## RhCu3Be4 (211) surface [Im-3m]
r2SCAN results
surface energy: 2.17 J/m2

## Cs2NaSbCl6 double perovskite (110) surface
r2SCAN+rVV10 results
surface energy: 0.28 J/m2

## LiInSi (210) surface [F-43m]
r2SCAN+rVV10 results
remark: perhaps lowered by a distortion
surface energy: 0.70 J/m2

## W2OsN [P63/mmc], (10-10) surface
r2SCAN results
surface energy: 2.97 J/m2

## Ca3Sc4O8 (02-21) surface [R-3m]
r2SCAN results
surface energy: 1.16 J/m2

## RbAuO2 (010) surface [Pmmm]
r2SCAN results
surface energy: 0.37 J/m2

## Ti4GeSi3 [P21/m], (100) surface
r2SCAN results
surface energy: 1.80 J/m2

## gallium monoxide (111) surface [Pbca]
r2SCAN results
surface energy: 1.16 J/m2